Simulation summary

a Cu monomer at a close-packed step on Mo(110) was studied in PBEsol, where its step attachment energy at the ascending step edge, relative to the terrace (negative if bound to the step) equals -0.595 eV. The band of the antisymmetric N-C stretch of CH3 bonded to N (mixed with the skeletal bend at Al bonded to N and three O; one mode per cell) at the reacting site after the step SiMe3(NMe2) → SiMe3* + NMe2* on pristine (0001) facet of alpha-Al2O3 (computational cell 1.4 nm² in area) was studied in PBEsol (remark: not checked against measurements; the product may have lower forms), where its infrared intensity per cell for polarization perpendicular to the surface equals 0.7 km/mol. Within r2SCAN + Boltzmann transport, Pd5AgP in P4/mmm (remark: this method missed its lab check) is found to have an electron-phonon resistivity at 673 K along [100] of 21.5 uOhm cm, a c-axis phonon-limited resistivity at 673 K of 25.6 uOhm cm and a phonon-limited electrical resistivity at 673 K, averaged over directions of 22.7 uOhm cm. Va_{Ga} in monoclinic Ga2O3 (charge -1, spin 1, on the Ga site with 4 O at a mean 1.84 Å, about C2h symmetry, nucleus: Ga with 6 O at 1.93 to 2.10 Å, 3.47 Å from the atom with the most spin, mean of 2 alike) was studied in r2SCAN on HSE06 geometries, where its ⁶⁹Ga nuclear quadrupole coupling eQV_zz/h equals 12.4 MHz and its site spin magnetisation (Voronoi-cell integration) equals -0.001 electrons. The reaction O-AlMe2* + N2H4 → O-AlMe(NHNH2)* + CH4 (co-reactant's ligand exchange; following O-H* + AlMe3 → O-AlMe2* + CH4; the grafted Al is bonded to one O and one OH of the surface) on SiO2(101) surface (α-cristobalite) bearing 4.9 OH/nm² as single silanols (slab model with a 1.63 nm² lateral cell) was studied in r2SCAN+rVV10, where its difference in zero-point energy between the transition state and the adsorbed state equals -0.11 eV, its zero-point vibrational contribution to the energy of the activated complex, relative to the separated reactants equals -0.06 eV and its ZPE shift of the initial-state adsorption energy (before reaction) equals 0.04 eV. the second transition state in the aqueous cleavage of the Ge-N bond of Ge(OH)3-NHGeH3 (a cluster model of germanium oxynitride) by HF (3 further explicit waters, etchant at 1 mol/L, associative path; at this point: Ge-N breaks) was studied in ωB97M-V/SMD//B3LYP-D4, where its bond order (Wiberg) of the Ge–N linkage to the departing fragment equals 0.07, its intrinsic atomic orbital (IAO) charge on the Ge center equals 1.81 e and its leaving N atom charge (IAO) equals -0.95 e. Within r2SCAN+rVV10, the reaction AlMe2(OiPr) → AlMe(OiPr)* + Me* (AlMe2(OiPr) = isopropoxodimethylaluminium) at a full inhibitor layer of acetic acid (bound by AcOH → C2H3O2* + ½ H2; 6.7 per nm²) on pristine Cu(111) (1.48 nm² of surface per supercell) (remark: an unconfirmed saddle; the inhibitors move aside, over an unknown barrier) is found to have a Bader charge on the reacting Cu atom in the transition state of 0.19 e, a Bader charge on the reacting Al atom in the transition state of 2.51 e and a Bader charge on the reacting C atom in the transition state of -0.68 e. An O atom (bonded to 1 In, 1 Ga and 1 Zn; 3.64 Å from the defect) at interstitial H (charge +1; as a hydroxyl; nearest metals Zn at 2.3 Å, Ga at 2.5 Å, Zn at 2.6 Å, Ga at 2.7 Å and Zn at 3.4 Å) in amorphous InGaZnO4 was studied in r2SCAN (remark: such values missed their lab check; a learned potential made the glass), where its nuclear quadrupole coupling constant C_Q of ¹⁷O equals 2.74 MHz and its quadrupole asymmetry parameter η equals 0.44. The Al_{Si}-Va_{Si} associate in diamond cubic Si (net spin moment: 1 μB for charge 0, 2 μB for charge -1) was studied in DD-r2SCAN (remark: the spin is unsure; such values missed their lab check), where its relaxation energy in charge state 0, from the equilibrium geometry of charge state -1 equals 0.03 eV, its HR factor, q = 0, starting at the q = -1 geometry equals 2.2, its effective phonon energy ħΩ in charge state 0, along the 0/-1 configuration coordinate equals 14 meV, its relaxation energy in charge state -1, from the equilibrium geometry of charge state 0 equals 0.05 eV, its HR factor, q = -1, starting at the q = 0 geometry equals 2.8 and its effective phonon energy ħΩ in charge state -1, along the 0/-1 configuration coordinate equals 17 meV. InP(110) + 12.2 H/nm² (adsorbed on the bare surface) (periodic surface cell, 1.47 nm² in area) was studied in r2SCAN+rVV10 (remark: a rebuilt layer, which a real surface needn't reach; this method missed its lab check on level shifts), where its highest occupied state of the slab's upper half relative to the vacuum level equals -5.16 eV and its lowest unoccupied state in the upper half of the slab, referenced to the vacuum level equals -2.81 eV. Within LAK on r2SCAN geometries, a Ga atom (bonded to 5 O; to 4 O without the defect; 3.74 Å from the defect) at interstitial H (charge -1; as H on metal; nearest metals Ga at 1.7 Å, Ga at 1.8 Å, Ga at 3.2 Å, Ga at 3.3 Å and Ga at 3.6 Å) in Ga-Zn-O in the amorphous phase (Ga:Zn at. ratio 2:1) (remark: such values missed their lab check; a learned potential made the glass; usually not the lowest form at this charge; includes a lasting rearrangement of the glass) is found to have a quadrupole interaction constant C_Q of the ⁷¹Ga nucleus of 12.3 MHz. Within ωB97M-V//ωB97X-D3(BJ), gaseous YCl3(AsH3) (name: (arsine)trichloroyttrium) (remark: an electronic state is unsure) is found to have an E(cation, optimized) − E(cation, neutral geometry) of -1.46 eV. An In atom (neighbours O at 2.04, 2.16, 2.31 and 2.41 Å; nearest metal Zn at 3.22 Å; 1.83 Å from the defect) with the most spin in its sphere at an O vacancy (charge +1; the missing O was bonded to 1 In and 3 Zn; nearest metals In at 1.8 Å, Zn at 1.9 Å, Zn at 2.2 Å, Zn at 2.6 Å and Zn at 3.3 Å) in In-Zn-O in the amorphous phase (In:Zn at. ratio 1:1) was studied in r2SCAN (remark: a learned potential made the glass; it may ionize in a larger cell; this form is never the stable one in HSE06), where its integrated s spin density within the atom's PAW sphere equals 0.115 electrons, its l = 1 projected spin population in the atom's PAW augmentation sphere equals 0.072 electrons and its net spin of d character in the atom's projector augmented-wave sphere equals 0.001 electrons. A Si atom (bonded to 3 O at 1.59 to 1.74 Å and 1 Si at 2.36 Å; 1.4 Å from the defect's centre; 2.9 Å into the amorphous SiO2 from the electrode's outer plane) at an O vacancy (3.8 Å into the amorphous SiO2 from the electrode's outer plane) in a stack of metal-insulator-metal stack (amorphous SiO2, TiN(001) electrodes, O excess of 1.7 atoms/nm²) was studied in PBEsol ΔSCF on r2SCAN geometries (remark: atoms' shifts narrowly missed their lab check; one small model of the interface; the oxide's binding energies are probably too high), where its Si 2p core-level binding energy referenced to EF and calibrated against one experimental peak equals 102.21 eV. Within r2SCAN+rVV10, the reaction BH3(g) → BH2* + H* (dissociative adsorption; BH2 goes to the C atom and H to the Si atom) at an atom of a step's edge and a top atom bonded to it (bare Si and bare C) on otherwise hydrogen-covered (000-1) face of 4H-SiC with bilayer steps (slab model with a 2.62 nm² lateral cell) is found to have a B–C distance for the bond formed in the reaction, in the product of 1.53 Å and a H–Si distance for the bond formed in the reaction, in the product of 1.49 Å. carbon-doped Si3Ge (P-4m2) containing 2.5×10²⁰ cm⁻³ of substitutional C_Si (0.694% of that sublattice) (ordered alloy, periodic array of neutral dopants, site beside 4 Si, at the undoped r2SCAN lattice, site symmetry -42m, no spin-orbit coupling) was studied in LAK on r2SCAN geometries (remark: the same calculation in HSE06 missed its lab check; another form is close in energy, and other methods may prefer it), where its calculated dopant-induced band-gap change ΔEg between host-derived band edges equals -0.009 eV. Sr-doped antipolar orthorhombic Pbca HfO2 with 3.12% Sr on the cation sites and 1.56% charge-compensating O vacancies on the O sites (in-plane lattice fixed to the polar phase's (001) plane at -3% biaxial strain, most stable orientation of this phase, one Hf31SrO63 special quasirandom structure) was studied in r2SCAN+rVV10, where its average effective coordination number of Sr equals 6.2, its average bond distance of Sr to its bonded neighbors equals 2.449 Å, its average effective coordination number of Hf equals 6.7, its average bond distance of Hf to its bonded neighbors equals 2.122 Å, its average effective coordination number of O equals 3.4 and its average bond distance of O to its bonded neighbors equals 2.121 Å. A surface Co atom (bonded to H and 9 Co, and to Si of the adsorbate; 0.1 Å above the adsorbate-free surface's top heavy atom; one of 3 alike) beside reacted SiH3(NiPr2) (split into C6H15NSi (on Co) and 2 × H (on Co)) on bare Co(0001) surface (surface coverage 1.19 nm⁻²) was studied in PBEsol ΔSCF on r2SCAN+rVV10 geometries (remark: its lab check passed, but had no case like this; other products may be lower; about the mean of a spin-split line), where its XPS chemical shift of Co 2p3/2 from the substrate component equals -0.03 eV. The H_{i}-N_{i} associate in monoclinic HfO2 in P2_1/c, No. 14 (charge +2, atom: O with 1 N at 1.44 Å and 3 Hf at 2.21 to 2.39 Å, 1.4 Å from the defect) was studied in PBEsol ΔSCF on r2SCAN geometries (remark: such values missed their lab check), where its O 1s core-level shift relative to the same site in the perfect crystal equals 3.15 eV and its O 1s core-level binding energy shift relative to the average over O sites in the perfect crystal equals 2.92 eV. One Cl2 molecule in amorphous carbon-doped silicon oxide (SiCOH) with a methyl/Si molar ratio of one third (represented by Si30C10O55H30) was studied in r2SCAN+rVV10 (remark: not checked against measurements; the glass is a bond-switching model; in some cells a lower path may be missing, or the top is approximate, as no saddle converged), where its median permeation activation energy EP (5 cells, maximum along the most favorable pathway through the glass, measured from the free gas) equals 0.45 eV, its ZPE-corrected permeation barrier (highest point on the lowest-barrier path through the glass, relative to the free gas, median of 5 cells) equals 0.48 eV, its median diffusion activation energy ED (5 cells, maximum along the most favourable pathway through the glass, measured from the most stable site) equals 0.98 eV and its diffusion activation barrier ED with zero-point vibrational energy (deepest well to the highest point on the easiest path through the amorphous matrix, median for 5 cells) equals 1.00 eV. Within PBE0-D3(BJ)//ωB97X-D3(BJ), dissociative electron capture by gaseous GaH3(CO) to give GaH2(CO) + H⁻ (remark: not checked against measurements) is found to have a thermochemical reaction threshold ΔE(0 K) of 2.35 eV. YNi4B in P6/mmm ((11-20) top surface, current along [0001], single crystal with fully diffuse surfaces) was studied in r2SCAN + a Boltzmann size-effect model (remark: not checked against measurements; its bulk resistivity comes from a calculation that missed its lab check), where its resistivity at 295 K for a film thickness of 5 nm equals 13.9 uOhm cm, its resistivity at 295 K for a film thickness of 10 nm equals 11.8 uOhm cm and its resistivity at 295 K for a film thickness of 20 nm equals 10.8 uOhm cm. a single In-for-Ti substitution 1.0 Å under the terminating Si plane of C54 TiSi2(111) (c > b > a cell setting, In does not stay on the site when relaxed) was studied in rev-vdW-DF2 (remark: this method missed its lab check on pure metals; the clean surface is partly reconstructed), where its E_form(In_Ti) with respect to InH3(g) − 3/2 H2(g) and solid Ti equals -0.01 eV and its segregation energy relative to the equivalent site 4.7 Å below the surface (negative if this site is favored) equals -2.12 eV. Within RPBE on rescaled r2SCAN geometries, a free-standing 0.75 nm diameter [2-1-10] nanowire of TaN in P-6m2 (12 atoms per repeat, as Ta6N6) (remark: functionals differ widely on its moments) is found to have a maximum atomic magnetic moment of 0.66 μB, a lowest site magnetic moment (largest moment taken as positive) of -0.04 μB and a sum of local magnetic moments per 12-atom cell of 0.81 μB.